First-principles data

compound, system, functional, remark, "height of the monolayer's topmost atom above that of the uncoated surface, excluding hydrogen atoms [Å]"
"H-capped diamond(111), each top C atom bonded to exactly one H", "ordered monolayer of the alkyne C20H38 (C-H* + R-C≡CH → C-CH=CHR*, R = octadecyl), 5.21 molecules per nm², 2 per cell", rev-vdW-DF2, this kind of calculation missed its lab check, 23.5